First-principles data

[DFT-r2SCAN] rhombohedral AlBa2O6Ta [R-3m]: electric field gradient Vzz at Ta = -0.99 ×10²¹ V/m², EFG asymmetry parameter η at the Ta site = 0.00, absolute value of the nuclear quadrupole coupling constant of tantalum = 76.0 MHz, highest NQR transition frequency for Ta = 16.3 MHz
[DFT-r2SCAN] Ca2Ni2GaC [Immm]: electric field gradient Vzz at Ca = 2.81 ×10²¹ V/m², EFG asymmetry parameter η at the Ca site = 0.43, absolute value of the nuclear quadrupole coupling constant of calcium = 2.77 MHz, highest NQR transition frequency for Ca = 0.583 MHz, electric field gradient Vzz at Ni = -3.88 ×10²¹ V/m², EFG asymmetry parameter η at the Ni site = 0.25